DFT results

[transition-state theory with Eckart tunneling on PW6B95-D3(BJ)//ωB97X-D3(BJ)] gas-phase reaction between MoO2Cl2 and SiH4 yielding the addition product MoH(O)(SiH3O)Cl2 (remark: not checked against measurements; may be far slower at low pressure): log10 of the rate constant in cm³ molecule⁻¹ s⁻¹ (100 °C, high-pressure limit) = -24.8, log10 of the rate constant in cm³ molecule⁻¹ s⁻¹ (200 °C, high-pressure limit) = -22.4, log10 of the rate constant in cm³ molecule⁻¹ s⁻¹ (300 °C, high-pressure limit) = -20.7, log10 of the rate constant in cm³ molecule⁻¹ s⁻¹ (400 °C, high-pressure limit) = -19.6